Calculated properties

PBEsol gives Ba6Ca7 (R-3m) a formation energy from the elements of 0.03 eV/atom. r2SCAN gives the (100) surface of AgCuInGaTe4 (I-4) a surface energy per unit area of 0.58 J/m2. r2SCAN gives a (101)-oriented surface of Dy2Pt3Si5 (Ibam) (remark: on (101), next to Dy and Pt) a DFT-r2SCAN energy of side-by-side CH4 dissociation products of 0.44 eV. r2SCAN predicts that the (100) surface of MgSc2O4 (Fd-3m) has a surface energy per unit area of 1.30 J/m2. r2SCAN predicts that BaPt5 (P6/mmm) has a magnetization M of 0.00 μB per atom. r2SCAN gives TbCuO2 (R-3m) a formation energy from the elements of -2.59 eV/atom. r2SCAN+U gives Mn2FeReO6 (P21/c) a bulk modulus B of 153 GPa. r2SCAN+U gives Rb7Na4LiCe4F24 (P1) a formation energy from the elements of -3.52 eV/atom. HSE06 predicts that YAlO3 (P63cm) has a computed minimum direct band gap of 5.69 eV and a computed E_gap with SO coupling of 5.69 eV. HSE06 predicts that Ca12PdV7O32 (P1) has a computed band gap of 1.81 eV. r2SCAN+rVV10 gives FeVTe2 (Pmna) a formation energy from the elements of -0.34 eV/atom. r2SCAN gives V3WAl2C2 (P63/mmc) a weighted surface energy of the Wulff shape of 2.49 J/m2, a percentage of total facet area from the dominant form in the equilibrium morphology of 46 %, a flatness of the equilibrium crystal habit of 1, an elongation ratio of the Wulff shape of 1.16, a Wadell sphericity of the Wulff polyhedron of 0.93 and a formation energy at a particle size of 5 nm of -0.225 eV/atom. r2SCAN predicts that Zn16RhSi15O48 (P1) has an average volume per atom of 11.0 A^3/atom. r2SCAN+rVV10 gives a (11-20)-oriented surface of Rb6SBr4 (R-3c) (remark: perhaps lowered by a distortion) a surface energy per unit area of 0.27 J/m2. r2SCAN gives Sc3TaN4 (P63/mmc) a shear modulus of elasticity of 190 GPa and a Young's modulus E of 455 GPa. r2SCAN predicts that YAl3N4 (Cm) has a minimum directional electron effective mass of 0.27 m_e, a m*e along the heaviest axis of 0.35 m_e, a splitting between the lowest and next conduction bands at the conduction band minimum of 1.50 eV, a minimum CB to CB+1 separation ΔE_min around the CBM of 1.30 eV, an energy separation between the CBM and the opposite-spin conduction band edge of 0.00 eV and a lowest hole effective mass in any crystal direction of 1.51 m_e.